Computed values

Within PET-MAD-S 1.6+D3(BJ) (machine-learned potential), hexagonal BaScGeH [P-6m2] is found to have a lowest zone-center optical phonon frequency (negative if imaginary) of 46.23 cm⁻¹.

CuAu-ordered Ga2AsSb (+3% biaxial strain parallel to (001), zero out-of-plane strain) was studied in GGA-PBEsol, where its E_strain equals 17.70 meV/atom and its average in-plane normal stress (+ tensile, − compressive) equals 3.525 GPa.

orthorhombic intermetallic GdNiGa2 [Cmmm] was studied in WC, where its calculated E_g equals 0.00 eV.

Pt3TeO6 [R3] was studied in GGA-PBEsol, where its V/N equals 12.9 A^3/atom.

Within rSCAN, tetragonal intermetallic Ta2NbWRu4 [P4mm] is found to have a DOS within ~0.2 eV of E_F of 0.894 states/eV per atom.

tetragonal intermetallic MnFeNi6 [P4/mmm] was studied in GGA-PBEsol, where its cell parameter a equals 4.946 Å, its c-axis length equals 3.506 Å, its D_calc equals 8.965 g/cm3 and its average nearest-neighbor distance ⟨d_NN⟩ equals 2.460 Å.

triclinic In2GaAl3P2N4 [P1] (+1.2% (001) biaxial strain) was studied in GLLB-SC, where its calculated E_g equals 2.32 eV.

rhombohedral CrMoCN [R3m] was studied in SevenNet-0 (machine-learned potential), where its formation energy from the elements equals -0.21 eV/atom.

rhombohedral bismuth sulfide (Bi2S3) [R-3m] was studied in r²SCAN+D3(BJ), where its calculated smallest direct gap equals 1.010 eV. When Bi2S3 (Pnma) is measured, the smallest direct gap is 1.7 eV (electrodeposited film).

Within GGA-PBE, a nanosheet of Sn2SeS3 is found to have a VBM depth below vacuum of 6.52 eV.

trigonal Ge3Si2C3 [P3m1] was studied in PET-OMat-S (machine-learned potential), where its formation energy from the elements equals 0.41 eV/atom.

alpha-PbO2-type TiO2 (uniaxially strained by +0.5% along [001]) was studied in PET-MAD-S 1.6 (machine-learned potential), where its lowest zone-center optical phonon frequency (negative if imaginary) equals 124.6 cm⁻¹.

Within GW (G0W0 from PBE), monoclinic gallium aluminum nitride (Ga3AlN4) [Pm] (-1.5% (001) biaxial strain) is found to have a calculated E_g of 3.82 eV. Measurements on Al0.25Ga0.75N (alloy) find an optical gap of 4.2 eV (film, nanostructure, 10 K, approximate absorption edge, waveguide layer in GaN quantum dot heterostructure, photoluminescence excitation).

Within PW91, trigonal CdMgSSe [P3m1] is found to have a calculated E_g of 1.29 eV.

Within PET-OMat-S (machine-learned potential), BaSn2 [P-3m1] is found to have a polycrystalline shear modulus in the Voigt-Reuss-Hill approximation of 16.37 GPa, an isotropic Young's modulus in the Voigt–Reuss–Hill (VRH) scheme of 41.25 GPa, an elastic stiffness coefficient c11 of 58.99 GPa, an elastic stiffness coefficient c12 of 23.47 GPa, an elastic stiffness coefficient c13 of 17.37 GPa and an elastic stiffness coefficient c33 of 34.49 GPa.

Within GGA-PBEsol, Mn2Rh3Au3 [P-4m2] is found to have a net magnetic moment μ of 0.95 μB per atom.

Within GGA-PBE, cubic perovskite BaMoO3 (at 20 GPa) (remark: without LO-TO splitting) is found to have a top zone-centre optical mode of 656 cm⁻¹.

Within GFN1-xTB (tight binding), monoclinic Si5Ge7 [Cm] is found to have a polycrystalline shear modulus in the Voigt-Reuss-Hill approximation of 38.63 GPa and an isotropic Young's modulus in the Voigt–Reuss–Hill (VRH) scheme of 99.26 GPa.

Within rev-vdW-DF2, trigonal TaReS2Te2 [P3m1] is found to have a DOS within ~0.2 eV of E_F of 0.901 states/eV per atom.

Within r²SCAN, wurtzite InAs [P63mc] is found to have a Debye temperature (elastic) of 247.4 K. Measurements on InAs (sphalerite, F-43m) find a Debye temperature of 249 K (0 K).

Within revPBE+D3(BJ), MgCdZnO3 [P3m1] (+0.5% biaxial strain in the (0001) plane) is found to have a calculated E_g of 0.18 eV.

Within r²SCAN, tetragonal titanium niobium oxide (TiNbO4) [I-4m2] is found to have a V/N of 12.4 A^3/atom.

orthorhombic MnHfO2Br2 [Pmm2] (uniaxially strained by +2.4% along [010]) was studied in rev-vdW-DF2, where its V/N equals 20.5 A^3/atom.

Within GGA-PBE, orthorhombic Al4As3Sb [Pmm2] (remark: without LO-TO splitting) is found to have a top zone-centre optical mode of 362 cm⁻¹.